H/4H-SiC(0001) (one H on every first-layer Si), butanethiol adsorbed, lateral cell area: 0.98 nm² by transition-state theory on optB88-vdW//r2SCAN+rVV10 (remark: not checked against measurements; on the hexagonally stacked one of this polytype's two terraces) → decadic logarithm of the molecular desorption rate constant in s⁻¹ at 150 °C 11.6, decadic logarithm of the molecular desorption rate constant in s⁻¹ at 250 °C 12.6
gas-phase reaction Ru(C6H6)(tmm) → Ru(C6H6) + tmm, tmm: trimethylenemethane by PBE0-D3(BJ) (remark: not checked against measurements; a species has a lower, rearranged form) → heat of reaction, ΔH, at 298 K 461.6 kJ mol⁻¹, ΔS_rxn (298 K, 1 bar) 209 J/(mol K)
clean, 2×1-reconstructed (001) face of germanium, band of the Si-H stretch of SiH3 bonded to Si (the higher in wavenumber of 2 such; one mode per cell) at the reacting site after the step Si2H6(g) → Si2H5* + H* (at neighbouring atoms of two dimers in one row (bare Ge and bare Ge)), lateral cell size 2.6 nm² by PBEsol (remark: not checked against measurements; the product may have lower forms) → I_IR per cell (E ⊥ surface) 5.8 km/mol
wurtzite AlN, (0001) film at -3% biaxial strain, uniform polarization reversal through the layered hexagonal structure by HSE06 on r2SCAN+rVV10 geometries → computed band gap (at the transition state) 5.17 eV
α-GaN, Li–vacancy complex (Li_Ga–V_N), overall spin moment 1 μB when the defect charge is 0, 0 μB when it is -1, metastable arrangement when it is -1 by r2SCAN (remark: one charge is never the lowest (negative U); such energies were too low in their lab check) → vertical emission energy for radiative capture of an electron by the defect in charge state 0 0.76 eV, E_opt (vertical), hole photoionization to the valence band from charge 0 1.61 eV
amorphous mixed oxide of indium, gallium and zinc in the atomic proportions 2:1:3, Ga atom (bonded to 5 O and 1 H; to 5 O without the defect; 1.97 Å from the defect) at interstitial H (charge -1; as H on metal; nearest metals Ga at 1.6 Å, Ga at 2.0 Å, Zn at 2.6 Å, Zn at 3.1 Å and In at 3.3 Å) by r2SCAN (remark: such values missed their lab check; a learned potential made the glass; usually not the lowest form at this charge) → ⁷¹Ga quadrupolar coupling constant C_Q 19.1 MHz, asymmetry η_Q of the quadrupole coupling tensor 0.26
polar orthorhombic (Pca21) Hf0.5Zr0.5O2 with Nb on 12.5% of the cation sites and N on 6.25% of the anion sites, stress-free, one quasi-random Hf14Zr14Nb4O60N4 cell by PBEsol (remark: not checked against measurements) → ⟨ε_∞⟩ 5.85
underdense amorphous InGaZnO4 of density 4.75 g/cm³, In atom (bonded to 6 O at 2.10 to 2.25 Å), sample 6, generated by quenching, no defect introduced by r2SCAN (remark: such values missed their lab check, which had only other elements; a learned potential made the glass) → QCC C_Q for In-115 -159 MHz, asymmetry η_Q of the quadrupole coupling tensor 0.28
gas-phase reaction SbH2(NEtMe) → SbH2(NHMe) + C2H4 by transition-state theory on r2SCAN-D4//PBE0-D3(BJ) (remark: not checked against measurements) → lg(k∞/s⁻¹) at T = 200 °C -13.6, lg(k∞/s⁻¹) at T = 300 °C -8.9, lg(k∞/s⁻¹) at T = 400 °C -5.6
amorphous SiCN:H dielectric whose H atomic fraction is 39% (represented by Si36N22C28H54), reaction Si-N + H2 → Si-H + H-N of one molecule with one Si-N bond, at one 1.73 Å bond picked as typical, with the attacked Si bonded to 2 N and 2 C, and the leaving N to 1 H and 2 Si at angles of 121° and 123° to the bond, in the product by r2SCAN+rVV10 (remark: the glass is a bond-switching model) → attacked-Si Bader charge 2.83 e, Bader charge q(N) of the leaving atom -1.64 e, Bader charge on the attacking H atom of the molecule -0.67 e, q_Bader(transferred H) 0.44 e
clean (100)-oriented TiN surface, MoF6 adsorbed on a full inhibitor layer of butylphosphonic acid (bound by BuPO3H2 → PC4H10O3* + ½ H2; 5.6 per nm²), surface cell area 1.78 nm², p = 10 Pa by transition-state theory on rev-vdW-DF2//r2SCAN+rVV10 (remark: not checked against measurements; the adsorbed precursor is ionized, so this holds only at about one per cell; with estimated vibrations) → base-10 logarithm of the equilibrium fractional coverage of the intact adsorbate at 400 °C, without reactions -5.1
InP (space group F-43m), C on P's site at the intrinsic stacking fault on (111), charge -1, relative to its site in the bulk on the polar fault's lower-energy side by HSE06 on r2SCAN geometries (VASP) (remark: not checked against measurements; uncertain by about 0.005 eV from the potential step across the fault) → E_site (hexagonal stacking, 0.4 Å from the fault midplane toward the anion face) 0.029 eV, site energy ΔE in a hexagonal (h) stacking environment, 3.0 Å from the centre of the planar defect towards the cation-terminated face 0.037 eV, site energy at 3.9 Å from the fault center toward the anion face (cubic stacking) 0.006 eV
p(2×2)-O/Ir(111) (0.25 ML, fcc hollow), Ti atom (bonded to 4 Cl, and to O of the surface) of intact adsorbed TiCl4, coverage = 0.98/nm2 by PBEsol ΔSCF on r2SCAN+rVV10 geometries (remark: its lab check passed, but had no case like this; its calibration, in a metal, may not carry over; less sure for a transition metal in a compound) → Fermi-referenced Ti 2p3/2 XPS binding energy calibrated to a single measured peak 455.58 eV
amorphous mixed oxide of indium, gallium and zinc in the atomic proportions 2:2:1, Zn atom (bonded to 5 O; 2.75 Å from the defect) at interstitial H (charge +1; as a hydroxyl; nearest metals In at 2.5 Å, In at 2.7 Å, In at 2.7 Å, In at 2.7 Å and Zn at 2.7 Å) by LAK on r2SCAN geometries (remark: such values missed their lab check; a learned potential made the glass; includes a lasting rearrangement of the glass) → electric quadrupole interaction constant C_Q(⁶⁷Zn) -14.3 MHz
gaseous TiF4(py), name: tetrafluoro(pyridine)titanium by ωB97M-V//ωB97X-D3(BJ) → titanium 3d content of the orbital containing the added electron in the fragmented negative ion 73 %, fluorine 2p content of the orbital containing the added electron in the fragmented negative ion 14 %, excess-electron MO character beyond the occupied free-atom AO shells in the dissociated anion 10 %, RMS radius of the excess-electron orbital in the fragmented anion 1.1 Å
AlCl3 on α-cristobalite SiO2(101) with 4.9 OCH3/nm², intact molecule, surface coverage 0.61 nm^-2 by HSE06-D3//r2SCAN+rVV10 (remark: not checked against measurements; at best metastable, as a reacted form is lower in r2SCAN+rVV10) → adsorption energy using one-half the total energy of free Al2Cl6 as the zero -0.92 eV
the reaction Rh(CH2CHCH2)(CO)2* → Rh(CO)2* + CH2CHCH2* on Rh(211) by harmonic transition-state theory on optB88-vdW//rev-vdW-DF2 (remark: the same calculation in rev-vdW-DF2 missed its lab check on barriers; an earlier saddle may be higher) → log10 of the rate constant of the forward reaction in s⁻¹ at 200 °C 13.0, log10 of the rate constant of the forward reaction in s⁻¹ at 300 °C 13.1, log10 of the rate constant of the forward reaction in s⁻¹ at 400 °C 13.1, lg(k_rev/s⁻¹) at 300 °C, site-normalised, unit coverages 9.2, log10 γ at 300 °C, γ = reaction probability per gas-surface collision 0.0
YCBr (space group C2/m), r2SCAN structure, axes b < a < c by PBEsol + Boltzmann transport with a constant relaxation time (remark: the same calculation in r2SCAN missed its lab check on Hall coefficients for a constant mean free path; without dispersion, so weakly bound layers or chains may lie too far apart; so anisotropic that a polycrystal's value can lie far from the mean; numerically unsure, as it hardly conducts in one direction) → low-field ordinary Hall constant at 295 K, averaged over field directions (positive if hole-like) 2.02 ×10⁻¹⁰ m³/C
gaseous GeCl3(acac)⁻, doublet, anion of: (acetylacetonato)trichlorogermane by ωB97X-D3(BJ) → ZPE 3.152 eV
the reaction chd* → cyclo[CH2CHCHCHCHCH]* + H* on Ru(0001) precovered with 1.9 (EtCp) per nm², 1.59 nm² cell, chd: 1,3-cyclohexadiene by harmonic transition-state theory on optB88-vdW//rev-vdW-DF2 (remark: the same calculation in rev-vdW-DF2 missed its lab check on clean surfaces' barriers; any barrier to entering the layer is left out; may be too fast, as any rise to the separated fragments isn't counted) → log10(reaction probability per collision from the gas) at 300 °C, site blocking by the layer ignored 0.0
reaction Ni(EtCp)2(g) + 2 SiH4(g) → NiSi2(s) + 2 EtCpH(g) + 3 H2(g), EtCpH: 1-ethylcyclopentadiene by r2SCAN+rVV10//rev-vdW-DF2 (remark: this method missed its lab check, putting depositions too far uphill) → ZPE-uncorrected reaction energy (electronic energies only) -2.01 eV, Gibbs reaction energy at 200 °C, all gases at 1 bar each -3.03 eV, Gibbs reaction energy at 300 °C, all gases at 1 bar each -3.25 eV, Gibbs reaction energy at 400 °C, all gases at 1 bar each -3.47 eV
the gas-phase dissociative electron attachment e⁻ + NiI → Ni + I⁻ by PBE0-D3(BJ)//ωB97X-D3(BJ) (remark: not checked against measurements) → 0 K thermochemical threshold energy -0.12 eV
bare cubic TaN(100), distorted, Br atom (bonded to Ta of the surface) of reacted HBr (split into Br (on Ta) and H (on Ta)), coverage 0.65 per nm² by RPBE ΔSCF on r2SCAN+rVV10 geometries (remark: not checked against measurements; the thin slab distorts; the surface is metastable, as it has a lower form; the slab is probably too thin, so it may be 0.4 eV off; other products may be lower) → Br 3d5/2 core-level shift (CLS) from Br bound to H in gas-phase HBr after conversion to the vacuum scale by adding the adsorbate-free surface's work function -5.32 eV
disordered RuO2 layer on Ru(0001), with 3.8 OH per nm² (a model of ruthenium's native oxide) versus amorphous HfO2 with 6.7 OH per nm², initial uptake of tetrakis(dimethylamido)hafnium after the inhibitor (dimethylamino)trimethylsilane (100 Pa; a layer with a one-molecule gap in each cell wherever it stays), precursor gas at 10 Pa by transition-state theory on r2SCAN+rVV10 (no better than guessing on published processes) (remark: this method missed its lab check on sticking probabilities; first steps on ideal surfaces, not a film's selectivity; one patch of a glass that a learned potential made; this approach missed its lab check on selectivity; uptake on HfO2 is rough; uptake on oxidised Ru is rough) → log10(rate on oxidised Ru / rate on HfO2) at 150 °C -5.4, log10(rate on oxidised Ru / rate on HfO2) at 250 °C -5.7
AlH2I* dissociation to AlHI* + H* at the (110) surface of molybdenum by harmonic transition-state theory on optB88-vdW//rev-vdW-DF2 (remark: the same calculation in rev-vdW-DF2 missed its lab check on barriers; an adsorbate has partly split) → lg(k_rev/s⁻¹) at 300 °C, site-normalised, unit coverages 12.7
a free-standing (111) film of 5 cation layers cut from cubic (Fm-3m) HfO2, bare, held to its symmetry by r2SCAN+rVV10 (remark: this method missed its lab check; keeps its phase only while its symmetry is held) → bulk-referenced out-of-plane strain between cation planes 1 and 2 (labeled from the surface, two-face average) -1.5 %, bulk-referenced out-of-plane strain between cation planes 2 and 3 (labeled from the surface, two-face average) 0.3 %
a-Al2O3 slab with 7.2 surface OH per nm², reaction [C5H7O2]* + Mo(PhEt)2 → [C5H7O2]Mo(PhEt)* + PhEt (Mo(PhEt)2 = bis(ethylbenzene)molybdenum) at a full inhibitor layer of acetylacetone (enol) (bound by Hacac + OH* → C5H7O2* + H2O; 3.6 per nm²), lateral cell area: 1.11 nm² by optB88-vdW//r2SCAN+rVV10 (remark: not checked against measurements; one patch of a glass that a learned potential made; the slab has a lower form) → reaction energy between isolated reactants and isolated products 1.07 eV
a shorted capacitor of polar (Pca21) Hf0.5Zr0.5O2 (001) between Ta-ended TaN(111) electrodes, 8 cation planes thick, ordered alloy, rock-salt TaN strained to fit the film, abrupt single-domain model, polarization counted from cubic fluorite, polarized from bottom to top, with one O vacancy in the outermost layer at the bottom interface, one per 79 Å², neutral cell, planes counted from the interface that the polarization points away from by r2SCAN+rVV10 (remark: not checked against measurements; an electrode reconstructed) → defect-induced band shift in cation layer 1 with respect to the Fermi level 0.04 eV, defect-induced band shift in cation layer 2 with respect to the Fermi level -0.11 eV, defect-induced band shift in cation layer 3 with respect to the Fermi level -0.10 eV, defect-induced band shift in cation layer 4 with respect to the Fermi level -0.09 eV, defect-induced band shift in cation layer 5 with respect to the Fermi level -0.08 eV, defect-induced band shift in cation layer 6 with respect to the Fermi level -0.06 eV
Si–N bond cleavage by OH⁻ at Si(OH)2-NH in the Si(OH)2NH(SiH2NH)3 ring (silicon nitride cluster model) in aqueous solution, 3 additional explicit water molecules, 1 M etchant, associative mechanism by ωB97M-V/SMD//B3LYP-D4 (remark: this method missed its lab check; ωB97M-V's Si-N barriers are far below those from measured etch rates) → gas-phase electronic contribution to ΔG‡ at 25 °C 87.7 kJ mol⁻¹, implicit solvation contribution to the free energy barrier at 25 °C -34.7 kJ mol⁻¹, ΔZPVE term in ΔG‡ (25 °C) 5.2 kJ mol⁻¹, thermal contribution to the activation enthalpy (excluding zero-point energy) at 25 °C -4.4 kJ mol⁻¹, entropic contribution (−TΔS‡) to the Gibbs free energy of activation at 25 °C 11.7 kJ mol⁻¹
amorphous mixed oxide of indium, gallium and zinc in the atomic proportions 2:1:1, O atom (neighbours Ga at 1.82 Å (which has 4 O), Zn at 1.94 Å (3 O), Zn at 1.95 Å (5 O); 2.73 Å from the defect) at interstitial H (charge -1; as H on metal; nearest metals Zn at 1.6 Å, Ga at 1.8 Å, In at 3.0 Å, In at 3.2 Å and Zn at 3.3 Å) by r2SCAN (remark: not checked against measurements; a learned potential made the glass; usually not the lowest form at this charge; without the cell's charged background, about 0.2 eV higher per unit of positive charge; with the core hole its sign may differ) → initial-state oxygen 1s core-electron binding energy minus its mean value in the film without defects -0.64 eV, initial-state ΔBE(O 1s) vs. the same atom without the defect -0.60 eV
amorphous mixed oxide of indium, gallium and zinc in the atomic proportions 1:3:6, O atom (bonded to 1 Ga and 2 Zn; to 1 In, 1 Ga and 2 Zn without the defect; 3.94 Å from the defect) at an O vacancy (charge +2; the missing O was bonded to 1 In and 3 Zn; nearest metals Zn at 2.2 Å, In at 2.4 Å, Zn at 2.8 Å, Ga at 3.0 Å and Zn at 3.0 Å) by HSE06 on r2SCAN geometries (remark: such values missed their lab check; a learned potential made the glass) → nuclear quadrupole coupling constant C_Q of ¹⁷O 3.28 MHz
a-In-Zn-O (cation ratio In:Zn = 1:1), O atom (bonded to 3 In and 1 Zn; 3.45 Å from the defect) at an O vacancy holding one H (charge +1; as H on metal; the missing O was bonded to 4 In; nearest metals In at 2.1 Å, In at 2.2 Å, In at 2.8 Å, Zn at 3.2 Å and In at 3.2 Å) by r2SCAN (remark: not checked against measurements; a learned potential made the glass; includes a lasting rearrangement of the glass; without the cell's charged background, about 0.2 eV higher per unit of positive charge; with the core hole its sign may differ) → initial-state oxygen 1s core-electron binding energy minus its mean value in the film without defects 0.26 eV, initial-state ΔBE(O 1s) vs. the same atom without the defect 0.13 eV